Within r²SCAN+rVV10, monoclinic bismuth gallium selenide BiGaSe3 (space group P21/m, no. 11) (remark: has imaginary modes; without LO-TO splitting) is found to have a maximum zone-center phonon frequency (no LO-TO splitting) of 315 1/cm.
Within r2SCAN, orthorhombic magnesium palladium oxide Mg2PdO4 (space group Cmmm, no. 65) (remark: without LO-TO splitting) is found to have a maximum zone-center phonon frequency (no LO-TO splitting) of 608 1/cm.